Crystal & Symmetry & Functional & Onset of direct absorption at 1 per μm [eV] & Calculated onset above band gap [eV] & Onset of direct absorption at 10 per μm [eV] & Direct absorption at 589 nm [per μm] & Efficiency of an ideal solar cell 0.5 μm thick by direct absorption [%] \\
\hline
Na3B7O12 & P-1 & r2SCAN shifted to the HSE06 gap & 7.44 & 0.72 & 8.61 & 0.00 & 0.0 \\
TlF5 & Cm & r2SCAN+rVV10 shifted to the HSE06 gap & 5.02 & 0.39 & 5.22 & 0.00 & 0.0 \\
CuZnF5 & C2/c & r2SCAN shifted to the HSE06 gap & 3.16 & 0.16 & 3.50 & 0.00 & 3.5 \\
ordered Rb1.5K0.5F3 & C2/m & r2SCAN shifted to the HSE06 gap & 3.17 & 0.21 & 4.52 & 0.00 & 1.6 \\
C10H16Cl2Si2 & P21/c & r2SCAN+rVV10 shifted to the HSE06 gap & 5.31 & 0.01 & 5.36 & 0.00 & 0.0 \\
NiP4O11 & P21/c & r2SCAN+U shifted to the HSE06 gap & 6.55 & 0.40 & 8.51 & 0.00 & 0.0 \\
RbNa2SbS4 & I-42m & r2SCAN+rVV10 shifted to the HSE06 gap & 3.76 & 0.25 & 4.01 & 0.00 & 0.4 \\
BaNi(CO3)2 & R-3m & r2SCAN+U shifted to the HSE06 gap & 5.45 & 0.56 & 6.12 & 0.00 & 0.0 \\